{"compound": "C6H8CdN10S2", "space_group": "#14", "method": "r2SCAN+rVV10 shifted to the HSE06 gap", "RI (λ = 589 nm, ⊥ ab plane)": 1.66, "refractive index at 589 nm for light polarized along a": 1.83, "refractive index for 589 nm light polarised parallel to the b-axis": 2.03}